Computed values

W3Te4S2, sheet | PET-OMat-S (machine-learned potential) (remark: doubtful: the cell and its end members may not have kept one structure) | mixing energy relative to isostructural WTe2 and WS2 sheets 6.62 meV atom⁻¹
W4TeS7, sheet | PBE (remark: doubtful: it includes the strain energy of another functional's geometry) | mixing energy relative to isostructural WTe2 and WS2 sheets -1.079 meV atom⁻¹
W3Te2S4, sheet | PET-OMat-S (machine-learned potential) (remark: doubtful: the cell and its end members may not have kept one structure) | mixing energy relative to isostructural WTe2 and WS2 sheets -0.820 meV atom⁻¹
W4Te3S5, sheet | r2SCAN (remark: doubtful: it includes the strain energy of another functional's geometry) | mixing energy relative to isostructural WTe2 and WS2 sheets -31.45 meV atom⁻¹